Computed values

[DFT-HSE06] IGZO (InGaZnO4) in #10, pair made of H in an interstitial position and a Ga vacancy defect, Ga and Zn ordered in rows, charge -1, spin 1/2, about C1 symmetry, nucleus: Ga with 5 O at 1.86 to 2.18 Å, 1.89 Å from the atom with the most spin (remark: this charge is never the stable one): e²qQ/h for ⁶⁹Ga = -11.6 MHz, asymmetry parameter η = 0.38, net unpaired spin inside the atomic Voronoi polyhedron = -0.010 electrons, net s-electron spin within the atom's projector augmented-wave sphere = -0.005 electrons, p-orbital spin population in the atom's PAW sphere = -0.010 electrons, atomic d spin population ρd (PAW sphere) = 0.001 electrons
[ωB97M-V//ωB97X-D3(BJ)] the gas-phase ion-pair formation e⁻ + nHexNH2 → CH3CH2CH2CH2CH2CHNH2⁺ + H⁻ + e⁻, parent molecule: hexylamine (remark: not checked against measurements): minimum energy thermochemically required for the reaction at 0 K = 8.52 eV
[RPBE//rev-vdW-DF2] the reaction CH3C* → CH3* + C* on Ni/Si-terminated NiSi(111): reaction barrier measured from the adsorbed reactant = 2.19 eV
[r2SCAN+rVV10] bare monoclinic HfO2(001), surface Hf atom (bonded to 5 O, and to 2 F of the adsorbate; 1.2 Å below the adsorbate-free surface's top heavy atom) beside reacted WF6 (split into F5OW (with O from the slab, on Hf) and F (on Hf)), coverage 0.95 per nm² (remark: the surface is metastable, as it has a lower form; other products may be lower): smallest bond length d(Hf–O) = 1.98 Å, longest Hf–O bond = 2.27 Å, length of the shortest hafnium–fluorine bond to the adsorbate = 2.08 Å, longest Hf–F bond length to the adsorbate = 2.39 Å